Simulation summary

| crystal | space group | system | method | remark | result |
|---|---|---|---|---|---|
| CuSiO3 | Pmma | sheet, 1 layer | PBE+D3(BJ) | not the ground state | electron affinity (EA) 5.8 eV |
| ordered W<sub>0.5</sub>Mo<sub>0.5</sub>Te<sub>2</sub> | No. 164 | neutral W-on-Te antisite defect (site 2 of 4), 36-atom cell, from the pure elements | LDA | doubtful: it includes the strain energy of another functional's geometry | E<sub>form</sub> 4.7 eV |
| KYF<sub>4</sub> (potassium yttrium tetrafluoride) | - | slab cut parallel to the (11-20) plane, about 8 Å thick (on the ordered crystal's own axes), with Cs for the outermost K | HSE06@PBE | - | electron affinity (EA) 0.8 eV |
| SnO<sub>2</sub> (tin dioxide) | - | slab cut parallel to the (110) plane, about 7 Å thick | HSEsol | - | calculated energy band gap 2.9 eV |